## BaLaNiRuO6(100) slab (space group I-4), thickness t = 11.1 Å
r2SCAN+rVV10 results
VBM depth below vacuum: 5.39 eV

## Ti6ZnBi (space group P-6m2)
optB88-vdW results
remark: doubtful: the average over energy may be far from the value at the Fermi level itself, and can even change the other way
density of states within about 0.4 eV of the Fermi energy: 1.237 states/eV per atom

## MgY2F8 (space group C2/m), (001) surface, 12.9 Å film
DFT (r2SCAN) results
VBM depth below vacuum: 8.21 eV

## ScGaAl6N8 (space group Pm)
revPBE0 results
calculated largest gap near E_F: 5.775 eV
calculated energy gap between occupied and unoccupied states: 5.775 eV

## Ti3Ta2NbRu6 (space group P4mm), W substituting for Ta (site 2 of 2), 1 in 4
SCAN results
density of states within about 0.4 eV of the Fermi energy: 0.763 states/eV per atom

## YBiO2Se (space group Cmcm)
HSE03+SOC results
CBM effective mass: 0.65 m₀

## copper germanium sulphide (space group Imm2), lead substituting for germanium, sublattice concentration 1/5
hybrid DFT (HSE06) results
remark: doubtful: it includes the strain energy of another functional's geometry
energy of substitution: 1.15 eV

## PtAg2Cu3 (space group Cm), gold substituting for platinum, sublattice concentration 1/9
DFT-PBEsol results
energy of substitution: 0.38 eV

## RbAlF2Cl2 (space group P4/mmm)
DFT (LDA) results
VRH shear modulus G: 38.17 GPa
E_Hill: 94.81 GPa
single-crystal elastic constant C11: 142.6 GPa
single-crystal elastic constant C12: 21.36 GPa
single-crystal elastic constant C13: 34.79 GPa
single-crystal elastic constant C33: 91.32 GPa

## ZrTa5Nb4 (space group P4/mmm)
DFT-PBEsol results
density of states within about 0.2 eV of the Fermi energy: 1.419 states/eV per atom

## WZnAl2(100) slab (space group I-4m2), thickness t = 7.4 Å
r2SCAN+D3(BJ) results
E_vac − E_F: 4.28 eV

## Na2Te3Mo3O16 (space group C2), neutral lithium interstitial defect, 24 atoms/cell
r2SCAN-L results
total spin moment m_s of the cell: 1 μ_B
largest local magnetic moment (spin contribution): 0.502 μ_B

## Au2CuAgGe8P8 (space group P2)
BEEF-vdW results
remark: doubtful: it includes the strain energy of another functional's geometry
energy of mixing ΔE_mix (reference states: AuAgGe4P4 and AuCuGe4P4, both in space group P2/c): 0.496 meV per atom

## Ag2FeSnSe4 (space group Pmn21), antimony substituting for tin, sublattice concentration 1/4
LC-ωPBE results
total spin moment m_s of the cell: 1 μ_B
largest local magnetic moment (spin contribution): 3.588 μ_B

## Pt3Cu2In(010) slab (space group Cmmm), thickness t = 12.1 Å
BEEF-vdW results
E_vac − E_F: 4.94 eV

## In3Al4As7 (space group Cm), neutral vacancy on the arsenic sublattice (site 5 of 7), 42 atoms/cell
hybrid DFT (HSE06) results
remark: doubtful
calculated largest gap near E_F: 0.561 eV
total spin moment m_s of the cell: 0.500 μ_B
largest local magnetic moment (spin contribution): 0.076 μ_B